Q: What does HSE06 on r2SCAN geometries give for an O atom (bonded to 1 Ga and 2 Zn; 3.26 Å from the defect) at an O vacancy (charge +2; the missing O was bonded to 1 Ga and 2 Zn; nearest metals Zn at 1.9 Å, Ga at 2.1 Å, Zn at 2.6 Å, Zn at 2.8 Å and Zn at 3.3 Å) in amorphous InGaZnO4 (remark: such values missed their lab check; a learned potential made the glass)?
A: The ¹⁷O NMR quadrupolar coupling parameter C_Q is 4.78 MHz.